Simulation summary

We ran MGGAC on C4H4N8O2 in P21/c, no. 14 (under 6 GPa pressure) and found that its calculated band gap is 2.38 eV. When ordered Mg0.5Zn0.5MoN2 in P-3m1, no. 164 (-3.6% strain along the [0001] axis, no transverse cell relaxation) is calculated with r2SCAN+rVV10, the calculated band gap is 0.75 eV. We ran EV93 on Cu12Si5 in R32, no. 155 and found that its calculated band gap is 0.00 eV. When Cd4MgBeSe4Te2 in Pmm2, no. 25 (under 3 GPa pressure) is calculated with PBEsol, the calculated band gap is 0.88 eV.